We ran r²SCAN on tetragonal ZnMgSe₂ in P-4m2 and found that its energy of mixing from ZnSe and MgSe in the F-43m structure is 15.61 meV/atom.